According to DFT-PBE, LiFeS2O8 (C2/m) (at 4 GPa) has a net magnetic moment of 0.42 μB per atom.
According to SCAN, YbReMnSb2 (P3m1, no. 156) (+0.75% [0001] uniaxial strain) (remark: doubtful; 4f moments left out) has a net magnetic moment of 0.54 μB per atom.
According to DFT-r2SCAN, Co (Fm-3m, no. 225) has a net magnetic moment of 1.82 μB per atom. In the lab, it shows a saturation moment per atom of 1.7 μB (fcc, approximate value).
According to rev-vdW-DF2, MoCo2 (Fd-3m, no. 227) has a net magnetic moment of 0.35 μB per atom.